crystal  symmetry  method  remark  result  measured
Mn3Cr4CmO12  Im-3  HSE  -  calculated minimum direct band gap 3.13 eV; bandgap calculated with spin–orbit coupling (SOC) 3.12 eV  -
As2S3  C2/m  r²SCAN+rVV10  -  G 19.1 GPa; elastic modulus 45.8 GPa; Poisson's ratio (μ) 0.20; crystal density 3.75 g/cm^3; bulk modulus 18.3 GPa; universal anisotropy index A^U 3.0  As2S3 (amorphous): shear modulus 6.24 GPa (glass, listed for glass transition range), Young's modulus 15.9 GPa (298 K), Poisson's ratio 0.295, bulk modulus 13 GPa (adiabatic); As2S3 (orpiment, P21/c): density 3.5 g/cm³
Pd8Cu2Se  Immm  r²SCAN  -  ω_p 3.66 eV; Fermi velocity v_F (rms) 3.68 ×10⁵ m/s; λ × ρ_0 15.2 ×10⁻¹⁶ Ω m²; smallest principal plasma frequency 3.42 eV; highest plasma frequency ω_p in any direction 3.92 eV; product of resistivity and electron mean free path along the most favourable axis 14.7 ×10⁻¹⁶ Ω m²  -
Ca4Ga2Sn5  P2/m  r²SCAN  -  number of electrons in occupied 5p states per Sn atom 3.0; centroid of the occupied Sn 5p PDOS (E_F = 0) -2.43 eV  -
SrTeSe2  Pm  HSE  -  calculated E_gap 0.00 eV  -
Sb2Te3  C2/m  r²SCAN+rVV10 shifted to the HSE06 gap  -  calculated absorption edge offset above E_g 0.30 eV; lowest photon energy with direct absorption coefficient α_dir ≥ 10 μm⁻¹ 1.19 eV; direct optical absorption coefficient α at λ = 589 nm 88 per μm; ideal solar conversion efficiency of a 0.5 micron thick PV cell without phonon-assisted absorption 15.0 %  -
TiPd5Ag2  I4/mmm  r²SCAN  metallic, and in good metals electrons carry most of the heat  Pugh's ductility index (B/G) 2.70; longitudinal elastic wave velocity (v_l) 4.72 km/s; transverse sound velocity 2.35 km/s; average sound speed v_avg 2.64 km/s; T_Debye 316 K; minimum lattice contribution to the thermal conductivity 0.85 W/(m·K)  -
YMn2Ga2C  P4/mmm  r²SCAN  -  principal EFG component V_zz at the Y site -1.76 ×10²¹ V/m²; (V_xx − V_yy)/V_zz at the Y site 0.00; principal EFG component V_zz at the Mn site -7.34 ×10²¹ V/m²; (V_xx − V_yy)/V_zz at the Mn site 0.26; magnitude of the Mn quadrupole coupling constant 58.6 MHz; max. NQR freq. (Mn) 17.3 MHz  -